Computed values

crystal & space group & case & theory & remark & result \\
\hline
barium magnesium tantalate & P3̄m1, No. 164 & substitutional Fe on the Mg site & r²SCAN with HSE06 band edges & further charges may be stable & full width at half maximum of the emission band at 300 K for hole capture at charge 0 0.64 eV \\
(0001) ScRbO₂ surface & R3̄m, No. 166 & terminated by half a plane of Rb over O & r²SCAN & The ionisation energy lies outside the usual range, so it may be wrong & direction-averaged surface stress (tensile positive) 1.0 N/m \\
(001) BiY₃O₇ surface & P1̄, No. 2 & terminated by half a plane of Bi over O & r²SCAN & - & E − E_VBM of occupied surface states 0.36 eV; direction-averaged surface stress (tensile positive) -0.8 N/m \\
(010) TiNaRbO₃ surface & C2/c, No. 15 & terminated by Rb over O, from the bulk band edges & r²SCAN & - & EA 0.21 eV \\
(100) yttrium borate surface & Cmcm, No. 63 & terminated by O over B, from the bulk band edges & HSE06 & - & IP 7.25 eV \\
(201) AsTeSe₄ surface & C2/m, No. 12 & terminated by half a plane of Te over Se & r²SCAN+rVV10 & - & change in distance of the outermost Te atoms from the slab midplane on relaxation -0.18 Å \\
(110) indium disilicate surface & Fd3̄m, No. 227 & terminated by half a plane of InSi over 2 O, from the bulk band edges & r²SCAN & - & IP 6.38 eV \\
alpha-quartz silica & P3₂21, No. 154 & substitutional Cr on the Si site, in the growth that favours it most & r²SCAN with HSE06 band edges & - & formation energy (charge +2, Fermi level at VBM) -1.33 eV; formation energy (charge +1, Fermi level at VBM) -0.73 eV; formation energy (charge 0, Fermi level at VBM) 1.38 eV; formation energy (charge -1, Fermi level at VBM) 6.44 eV; formation energy (charge -2, Fermi level at VBM) 13.97 eV \\
KAuS5 & Ibam & P on S's site, site 16k at 0.21 0.18 0.11, in the growth that favours it most & r²SCAN with HSE06 band edges & - & formation energy with the Fermi level at midgap 2.30 eV \\
(100) GaMn₅Se₈ surface & F4̄3m, No. 216 & terminated by Mn₂Se₂ over 2 Se & r²SCAN & - & WF 5.60 eV \\
(011̄5) MgBa₂B₆O₁₂ surface & R3̄, No. 148 & terminated by 2 O over O, from the bulk band edges & r²SCAN & - & IP 6.83 eV \\
Al₂Ga₃P₃S₃ & Pmm2, No. 25 & substitutional O on the P site, site 2g at 0 0.17 0.24 & r²SCAN with HSE06 band edges & further charges may be stable & transition level ε(-1/+1) measured from the VBM 1.44 eV; transition level ε(-1/+1) measured down from the CBM 1.23 eV \\